SrAu2Ge2 in I4/mmm by DFT (r2SCAN) → calculated density 9.70 g cm⁻³, E_hull (compound itself excluded from the hull) -7 meV per atom, energy of cohesion 3.79 eV/atom, DOS at the Fermi level 0.30 per eV per atom [expt.: density 9.89 g/cm³ (ThCr2Si2 type, X-ray density, X-ray diffraction)]
YScAl in Pnma by DFT (r2SCAN) → calculated density 3.70 g cm⁻³, E_hull (compound itself excluded from the hull) 20 meV per atom, energy of cohesion 4.25 eV/atom, DOS at the Fermi level 0.87 per eV per atom
BaY2Se4 in Pnma by r²SCAN+rVV10 → calculated density 5.21 g cm⁻³, E_hull (compound itself excluded from the hull) -74 meV per atom, energy of cohesion 5.43 eV/atom [expt.: density 5.17 g/cm³ (CaFe2O4 type, X-ray)]
Na2PtO2 in Immm by DFT (r2SCAN) → calculated density 6.74 g cm⁻³, E_hull (compound itself excluded from the hull) -30 meV per atom
NiAs-type TiSb, NM calculation by DFT (r2SCAN) → calculated density 6.39 g cm⁻³, energy of cohesion 4.18 eV/atom, DOS at the Fermi level 0.829 per eV per atom
Tl2YSbS4 in P2/m by DFT (PBE) → calculated density 5.84 g cm⁻³, E_hull (compound itself excluded from the hull) 6 meV per atom, energy of cohesion 3.82 eV/atom
CaGa in Cmcm by DFT (r2SCAN) → calculated density 3.54 g cm⁻³, E_hull (compound itself excluded from the hull) -3 meV per atom, energy of cohesion 3.00 eV/atom, DOS at the Fermi level 0.44 per eV per atom
Ba4(O2)Br6 in P63mc by r²SCAN+rVV10 → calculated density 4.69 g cm⁻³, energy of cohesion 4.43 eV/atom
K2CaSnTe4 in I-42m by r²SCAN+rVV10 → calculated density 4.41 g cm⁻³, E_hull (compound itself excluded from the hull) 31 meV per atom, energy of cohesion 3.26 eV/atom
CaBiTe2 in P4/mmm by DFT (r2SCAN) → calculated density 6.25 g cm⁻³, E_hull (compound itself excluded from the hull) 111 meV per atom, energy of cohesion 3.19 eV/atom, DOS at the Fermi level 0.37 per eV per atom
Ca2Pd3Al in R-3m by DFT (r2SCAN) → calculated density 6.26 g cm⁻³, E_hull (compound itself excluded from the hull) -31 meV per atom, energy of cohesion 4.16 eV/atom, DOS at the Fermi level 0.41 per eV per atom
Y2MgCBr4 in R-3m by r²SCAN+rVV10 → calculated density 4.50 g cm⁻³, E_hull (compound itself excluded from the hull) 1 meV per atom, energy of cohesion 4.63 eV/atom
Rb2TaNbO6 in R3m by DFT (r2SCAN) → calculated density 6.66 g cm⁻³, E_hull (compound itself excluded from the hull) 28 meV per atom, energy of cohesion 6.06 eV/atom
KMgBr3 in P63/mmc by r²SCAN+rVV10 → calculated density 3.39 g cm⁻³, E_hull (compound itself excluded from the hull) 40 meV per atom, energy of cohesion 3.24 eV/atom
PbIBr in Pnma by r²SCAN+rVV10 → calculated density 6.81 g cm⁻³, energy of cohesion 2.91 eV/atom
PtPb in P63/mmc by DFT (r2SCAN) → calculated density 14.97 g cm⁻³, E_hull (compound itself excluded from the hull) -59 meV per atom, energy of cohesion 4.56 eV/atom, DOS at the Fermi level 0.47 per eV per atom
monoclinic LaNbO4 by DFT (r2SCAN) → calculated density 5.85 g cm⁻³, E_hull (compound itself excluded from the hull) -84 meV per atom, energy of cohesion 7.05 eV/atom [expt.: density 5.906 g/cm³ (monoclinic, powder, X-ray density, XRD unit cell)]
Na3PbF6 in R3 by rev-vdW-DF2 → calculated density 4.27 g cm⁻³, DOS at the Fermi level 0.278 per eV per atom
V2H in P42/nnm by DFT (r2SCAN) → calculated density 5.86 g cm⁻³, E_hull (compound itself excluded from the hull) 34 meV per atom, energy of cohesion 4.05 eV/atom, DOS at the Fermi level 0.76 per eV per atom
PbV2O6 in C2/m by r²SCAN+rVV10 → calculated density 5.16 g cm⁻³, energy of cohesion 5.65 eV/atom [expt.: PbV2O6 (Pnma): density 5.88 g/cm³]
Ba2NbN3 in Cmc21 by r²SCAN+rVV10 → calculated density 6.37 g cm⁻³, E_hull (compound itself excluded from the hull) 54 meV per atom, energy of cohesion 5.53 eV/atom
elpasolite Cs2LiLaCl6 by DFT (PBEsol) → calculated density 3.49 g cm⁻³ [expt.: Cs2LiLaCl6 (elpasolite, Fm-3m): density 3.3 g/cm³ (single crystal, Ce-doped)]
CuRhTe2 in P-3m1 by r²SCAN+rVV10 → calculated density 8.71 g cm⁻³, E_hull (compound itself excluded from the hull) 107 meV per atom, energy of cohesion 3.99 eV/atom, DOS at the Fermi level 0.34 per eV per atom
Cs4BrF2 in R-3m by r²SCAN+rVV10 → calculated density 3.85 g cm⁻³, E_hull (compound itself excluded from the hull) 72 meV per atom, energy of cohesion 3.09 eV/atom, DOS at the Fermi level 0.16 per eV per atom